Crystal  Symmetry  System  Functional  Remark  Result
C<sub>2</sub>H<sub>5</sub>(ads) → CH<sub>3</sub>CH(ads) + H(ads) on Si-terminated NiSi<sub>2</sub>(111)  -  -  harmonic transition-state theory on optB88-vdW//rev-vdW-DF2  the same calculation in rev-vdW-DF2 missed its lab check on barriers  log10 of the forward rate constant in s⁻¹ (200 °C) -5.6; log10 of the forward rate constant in s⁻¹ (300 °C) -2.4; log10 of the forward rate constant in s⁻¹ (400 °C) -0.2; log10 of the backward rate constant in s⁻¹ (300 °C, per site at unit coverages) 6.2
gaseous Fe(C4H6)(CO)2  -  name: (butadiene)dicarbonyliron  ωB97M-V without VV10//ωB97X-D3(BJ)  not checked against measurements; a ground state's spin is unsure  mean static electronic polarizability 16.6 Å³
Co  P63/mmc  cleavage through a sheet of Li on Co sites in the (0001) plane, 4.78 Li per nm² or 1 per 4 primitive cells of the plane, neutral cell, cut between atomic planes 1.98 Å apart  PBEsol  -  rigid separation energy (at a rigid opening of 2.2 Å) 4.362 J/m²; rigid separation energy (rigidly separated, far apart) 4.749 J/m²
substitutional N on the O site in amorphous Ga-Zn-O (Ga:Zn = 5:1)  -  at an O site originally bonded to Ga at 1.86 Å, Ga at 1.89 Å, Ga at 1.98 Å, Fermi level at the conduction band minimum, against ½N2 and ½O2  HISS  a learned potential made the glass; not checked against measurements, and a related check on crystals missed; a single hole may be bound too weakly; one site in one model; may include the glass's own relaxation  formation energy (charge 0) 4.49 eV
amorphous oxide of In and Zn in the atomic ratio 1:1  -  Zn atom (bonded to 4 O at 1.92 to 2.02 Å), defect-free, quenched sample 3  HSE06 on r²SCAN geometries  such values missed their lab check; a learned potential made the glass  quadrupole coupling C_Q of ⁶⁷Zn 22.8 MHz
an O vacancy in amorphous In-Ga oxide (In:Ga = 3:1)  -  mean over samples, Fermi level at the conduction band minimum, against ½O2  DD-PBE0  a learned potential made the glass; not checked against measurements  lowest formation energy plus long-range migration barrier (charge +2) 3.38 eV
the aqueous cleavage of the B-O bond of B(OH)2-OPO(OH)2 (a cluster model of borophosphosilicate glass) by water  -  3 further explicit waters, in pure water, associative path  LC-ωPBE-D3(BJ)/SMD//B3LYP-D4  this method missed its lab check  Gibbs energy of the reactant complex relative to the separated reactants (25 °C) -12.7 kJ/mol; Gibbs energy of the first transition state relative to the separated reactants (B-O forms, 25 °C) 13.1 kJ/mol; Gibbs energy of the first intermediate relative to the separated reactants (adduct, 25 °C) -2.5 kJ/mol; Gibbs energy of the second intermediate relative to the separated reactants (adduct, 25 °C) -3.9 kJ/mol; Gibbs energy of the third transition state relative to the separated reactants (B-O breaks, 25 °C) 6.7 kJ/mol; Gibbs energy of the product complex relative to the separated reactants (25 °C) -26.6 kJ/mol
antimony-doped 4H-SiC (P6_3mc) with [Sb_C] = 7.6×10²⁰ cm⁻³ (1.56% of that sublattice)  -  periodic array of neutral dopants, site beside 4 Si (hexagonal), at the undoped r2SCAN lattice, site symmetry 3m, no spin-orbit coupling  LAK on r²SCAN geometries  not checked against measurements; another form is close in energy, and other methods may prefer it  number of free electrons per dopant 1
[Ni(HO<sub>2</sub>)(OH)(H<sub>2</sub>O)<sub>4</sub>](aq)  -  octahedral, triplet, ligand bound by 1 O, protonated at O; ligand, in any protonation state: peroxide  B3LYP-D4/C-PCM with no outer waters  -  O-H bond length of the most positive H 0.971 Å; zero-point energy 333.8 kJ/mol; coordination number of Ni 6
the gas-phase dissociation SiFClI2⁺ → SiClI2 + F⁺  -  -  ωB97M-V//ωB97X-D3(BJ)  not checked against measurements  dissociation energy at 0 K 14.14 eV
amorphous In-Ga-Zn-O (In:Ga:Zn = 2:3:1)  -  O atom (bonded to 1 In and 2 Ga at 1.87 to 2.17 Å), defect-free, quenched sample 1  r²SCAN with semicore states  such values missed their lab check; a learned potential made the glass  quadrupole coupling C_Q of ¹⁷O 4.21 MHz
P-doped wurtzite AlN (4.17% anion substitution)  -  stress-free, Al48P2N46 cell  LDA  -  longitudinal sound speed along c at open circuit 10.87 km/s